Simulation summary

1. Al(N(CH3)2) adsorbed on Mo(321): rev-vdW-DF2 (remark: this method missed its lab check) formation energy relative to Al(s), CH₄(g), NH₃(g) and H₂(g) -0.79 eV
2. the reaction Ir(EtCp)(CO)2(g) + 1/2 H2O2(g) → Ir(s) + cyclo[C(CHCH3)CHCHCHCH](g) + 2 CO(g) + H2O(g): optB88-vdW//rev-vdW-DF2 (remark: this method missed its lab check, putting depositions too far uphill) ΔE_rxn (electronic) 0.59 eV, free energy of reaction, ΔG_r, at 200 °C and a partial pressure of 1 bar for each gas -1.41 eV, free energy of reaction, ΔG_r, at 300 °C and a partial pressure of 1 bar for each gas -1.78 eV, free energy of reaction, ΔG_r, at 400 °C and a partial pressure of 1 bar for each gas -2.15 eV
3. dissociation of gaseous ZnS into Zn and S atoms: PBE0-D3(BJ)//ωB97X-D3(BJ) (remark: not checked against measurements) ΔE_diss(0 K) 1.41 eV
4. amorphous Si₃N₄ film surface with NH₂ and NH site densities of 4.3 and 4.3 nm⁻², respectively, reaction N-H* + SiH4 → N-SiH3* + H2, 1.16 nm² cell: rev-vdW-DF2//r2SCAN+rVV10 (remark: not checked against measurements; its edge-sharing tetrahedra may be unusually reactive; one patch of a glass that a learned potential made; the slab has a lower form) reaction energy to the adsorbed products, relative to the separated reactants -0.67 eV, net reaction energy with reactants and products at infinite separation -0.58 eV, energy of desorption of the volatile product 0.09 eV
5. gallium-doped wurtzite Al₀.₇₅Sc₀.₂₅N (8.33% of cation sites), (0001) film at +1% biaxial strain, one quasi-random Al32Sc12Ga4N48 cell: GGA-PBEsol (remark: the same calculation in r2SCAN+rVV10 missed its lab check) kt² 20.8 %
6. cubic nickel monoaluminide [Pm3̄m, cubic], point defect Fe_Al, rich limits set by the pure elements or spontaneous vacancies, ignoring other compounds: r²SCAN (remark: not checked against measurements) dissolution energy of Fe from bulk Fe (Ni-rich) 0.06 eV, dissolution energy of Fe from bulk Fe (Al-rich) 1.11 eV
7. amorphous In-Ga-Zn oxide (In:Ga:Zn = 1:3:2), O atom (of a hydroxyl; neighbours Ga at 1.91 Å (which has 4 O), Ga at 1.95 Å (4 O); H at 0.993 Å; 0.99 Å from the defect) at interstitial H (charge +1; as a hydroxyl; nearest metals Ga at 2.4 Å, Ga at 2.5 Å, Ga at 2.5 Å, Ga at 2.7 Å and In at 3.2 Å): r²SCAN (remark: not checked against measurements; a learned potential made the glass; without the cell's charged background, about 0.2 eV higher per unit of positive charge; with the core hole its sign may differ) O 1s XPS binding energy shift (initial-state approximation) referenced to the mean of all O sites in the defect-free film 0.86 eV, defect-induced initial-state shift in the O 1s binding energy of the same atom 1.42 eV
8. bare Ru(0001) slab, bis(2,4-dimethylpentadienyl)ruthenium adsorbed on a full inhibitor layer of bis(dimethylamino)dimethylsilane (bound by SiMe2(NMe2)2 → SiC6H17N2* + ½ H2; 1.9 per nm²), less one molecule per cell,, 1.57 nm² cell, gas at 10 Pa: transition-state theory on r2SCAN+rVV10 (remark: not checked against measurements; with estimated vibrations) log10 of the fractional coverage of physisorbed or chemisorbed intact molecules in equilibrium with the gas at 250 °C, not counting reactions -4.9
9. non-crystalline SiCN hydrogenated to 39 at.% H (cell formula Si₃₆N₂₂C₂₈H₅₄), reaction Si-H + HBr → Si-Br + H2 of one molecule with one Si-H bond, at one 1.49 Å bond picked for a low product, with the attacked Si bonded to 1 H and 3 N, and the leaving H to 1 Si, in the product: r2SCAN+rVV10 (remark: the glass is a bond-switching model) net charge on the attacked Si by Bader partitioning 2.97 e, Bader charge of the bromine from the molecule -0.71 e
10. amorphous SiO2 with 4.1 OH per nm², reaction O-H* + Hf(NMe2)4 → O-Hf(NMe2)3* + HNMe2 (Hf(NMe2)4 = tetrakis(dimethylamido)hafnium) at a full inhibitor layer of bis(dimethylamino)dimethylsilane (bound by SiMe2(NMe2)2 + H* → SiC4H12N* + C2H7N; 2.1 per nm²), 1.45 nm² cell, gas at 10 Pa: transition-state theory on r2SCAN+rVV10 (remark: not checked against measurements; one patch of a glass that a learned potential made; the slab has a lower form; with estimated vibrations) Arrhenius activation energy for reaction from the adsorbed state (250 °C) 0.44 eV, log10 of the attempt frequency for reaction from the adsorbed state in s⁻¹ at 250 °C 11.2, log10 of the forward rate constant from the adsorbed state (s⁻¹) at 250 °C 7.0, log10 of the reverse rate constant in s⁻¹ at 250 °C 3.4, k_B T² d ln k_des/dT for the gaseous product at 250 °C 0.41 eV, log10 of the frequency factor for desorption of the gaseous product in s⁻¹ at 250 °C 15.5
11. initially clean amorphous HfO₂ with 7.5 O atoms per nm² each replaced by 2 F, reaction O(surface) + F2(g) → 2 F(surface) + 1/2 O2(g), 1.20 nm² cell: HSE06//r2SCAN+rVV10 (remark: not checked against measurements; a rebuilt layer, which a real surface needn't reach; one patch of a glass that a learned potential made; the slab may be too thin) average reaction energy from zero to this coverage -4.89 eV
12. Ru(0001) (bare) versus SiOCH, represented by methylated amorphous SiO₂ with 2.8 Si–CH₃ and 1.4 OH per nm², initial uptake of tricarbonyl(trimethylenemethane)ruthenium after the inhibitor butanal (100 Pa; a layer with a one-molecule gap in each cell wherever it stays), precursor at 10 Pa: transition-state theory on r2SCAN+rVV10 (no better than guessing on published processes) (remark: this method missed its lab check on sticking probabilities; first steps on ideal surfaces, not a film's selectivity; one patch of a glass that a learned potential made; the limits are for a further step that takes 1 s or no time; the slab may have a lower form; this approach missed its lab check on selectivity; uptake on Ru(0001) is rough; uptake on SiOCH may be too low) lower bound on log10(r_uptake on Ru(0001) / r_uptake on SiOCH) at 250 °C 9.0, lower bound on log10(r_uptake on Ru(0001) / r_uptake on SiOCH) at 350 °C 7.7, upper limit of log10 of the uptake rate on Ru(0001) over that on SiOCH at 250 °C 10.4, upper limit of log10 of the uptake rate on Ru(0001) over that on SiOCH at 350 °C 11.0
13. isolated neutral N–Al atom pair, lowest electronic state found, head-on collision, by centre-of-mass energy: scalar-relativistic MP2 (remark: not checked against measurements) turning-point distance for a collision energy of 1 eV 1.364 Å, turning-point distance for a collision energy of 3 eV 1.289 Å, turning-point distance for a collision energy of 10 eV 1.147 Å, turning-point distance for a collision energy of 30 eV 0.949 Å, turning-point distance for a collision energy of 100 eV 0.675 Å, turning-point distance for a collision energy of 300 eV 0.4726 Å
14. gas-phase dissociative ionization e⁻ + AsHMe2 → AsMe2 + H⁺ + 2 e⁻: CCSD(T)//ωB97X-D3(BJ) (remark: not checked against measurements) 0 K thermochemical threshold energy 16.66 eV
15. Al [Fm-3m], Ag migration by the vacancy mechanism, path: the lowest for long-range travel, on Al's site, paired with a vacancy of Al: RPBE (remark: the same calculation in PBEsol missed its lab check) migration volume ΔV_m = ∂E_m/∂P 3.5 Å3, lowest slope of migration energy vs. tensile biaxial strain in the (111) plane among hop orientations -24 meV/%, strain derivative of the migration barrier for biaxial strain in the (111) plane (tensile positive), maximum over orientations -9 meV/%, (∂E_m/∂ε)_min over orientations, uniaxial stress along [100], tension positive -40 meV/%, largest (most positive) strain coefficient of the migration energy among orientations, under uniaxial tension along [100] 13 meV/%
16. O vacancy in the vicinity of the a-Al₂O₃/a-HfO₂ interface, 1.7 Å into the amorphous HfO2 from interface 2, at a site bonded to 1 Al + 2 Hf: HSE (remark: one site in one model; the glass itself may hold the carrier; not converged with the cell's size; this method missed its lab check; includes rebonding) vertical CTL (0 → -1) referenced to the VBM of a-HfO₂ 5.66 eV, Franck-Condon relaxation energy in charge state -1 after the vertical transition from 0 0.81 eV, vertical CTL (-1 → 0) referenced to the VBM of a-HfO₂ 3.64 eV, Franck-Condon relaxation energy in charge state 0 after the vertical transition from -1 1.21 eV, mass-weighted atomic displacement on charge capture or emission, ΔQ (0/-1) 7.0 amu^½ Å
17. clean (100) surface of TiN, reaction Ru(PhEt)(Et-chd) → Ru(PhEt)* + Et-chd* (Ru(PhEt)(Et-chd) = (1-ethyl-1,4-cyclohexadiene)(ethylbenzene)ruthenium) at a full inhibitor layer of trimethoxy(propyl)silane (bound by Si(nPr)(OMe)3 → SiC5H13O2* + CH3O*; 1.7 per nm²), less one molecule per cell,, 1.78 nm² cell: optB88-vdW//r2SCAN+rVV10 (remark: not checked against measurements) reaction energy to the adsorbed products, relative to the separated reactants -2.14 eV
18. aqueous-phase conversion of [Sc(H₂O)₇]³⁺ to [Sc(SO₄)(H₂O)₅]⁺ by uptake of SO₄²⁻ and loss of 2 H₂O, ligand, in any protonation state: sulfate: ωB97M-V/SMD//B3LYP-D4 with no outer waters (remark: this method missed its lab check; the method's mean absolute error on like measurements is 8.1 log units) log10 of the complex formation constant at 25 °C 18.3, standard Gibbs free energy change for the reaction at 25 °C -104.3 kJ mol⁻¹
19. F⁻-induced Si–Si bond scission in the silicon model cluster Si(SiH₃)F₂–SiH₃ in water, 3 further explicit waters, etchant at 1 mol/L, associative path: r2SCAN-D4/SMD//B3LYP-D4 (remark: this method missed its lab check) ΔG‡ at 25 °C (maximum rise in G from the reactants or any prior minimum) 54.7 kJ mol⁻¹, log₁₀(k_TST/s⁻¹) per bond (25 °C, [etchant] = 1 M) 3.2
20. MoO(NH₂)Cl₄* + H* → MoO(NH₂)Cl₃* + HCl* on the Mo/N-terminated β-Mo₂N(001) surface: r2SCAN+rVV10//rev-vdW-DF2 (remark: this method puts whole depositions too far uphill; may include the slab's own magnetism) reaction energy E_rxn, non-interacting separate adsorbates -0.30 eV
21. HCl bound to hydroxylated bixbyite-phase Y₂O₃(111), areal density of bridging OH 3.1/nm², coverage 0.52 per nm², reacted: split into Cl (on Y) and H (on O), 1 Cl-H bond opened: ωB97M-V//r2SCAN+rVV10 (remark: not checked against measurements; other products may be lower) reactive chemisorption energy, gas-phase reference (negative = exothermic) -2.95 eV
22. glassy InGaZnO₄, Ga atom (bonded to 4 O; 3.98 Å from the defect) at an O vacancy (charge 0; the missing O was bonded to 1 In, 1 Ga and 2 Zn; nearest metals In at 1.7 Å, Ga at 1.7 Å, Zn at 2.4 Å, Zn at 2.8 Å and In at 3.6 Å): r²SCAN (remark: such values missed their lab check; a learned potential made the glass) quadrupole interaction constant C_Q of the ⁷¹Ga nucleus 15.0 MHz, electric-field-gradient (EFG) asymmetry η 0.80
23. a-In–Ga–Zn–O with cation ratio In:Ga:Zn = 4:1:1, O atom (bonded to 2 In, 1 Ga and 1 Zn; 3.68 Å from the defect) at an O vacancy holding one H (charge -1; as H on metal; the missing O was bonded to 3 In and 1 Ga; nearest metals In at 1.6 Å, In at 1.7 Å, In at 2.5 Å, In at 3.3 Å and In at 3.4 Å): LAK on r2SCAN geometries (remark: such values missed their lab check; a learned potential made the glass; it may ionize in a larger cell; metals trap two of the electrons, and in HSE06 such forms are almost never as stable as charge +1) ¹⁷O NMR quadrupolar coupling parameter C_Q 4.29 MHz
24. isolated neutral Te–Bi atom pair, lowest electronic state found, spin-unrestricted: scalar-relativistic r2SCAN net unpaired electron count at an internuclear distance of 0.9 Å 1, net unpaired electron count at an internuclear distance of 1 Å 1, net unpaired electron count at an internuclear distance of 1.1 Å 1, net unpaired electron count at an internuclear distance of 1.2 Å 1, net unpaired electron count at an internuclear distance of 1.3 Å 1, net unpaired electron count at an internuclear distance of 1.4 Å 1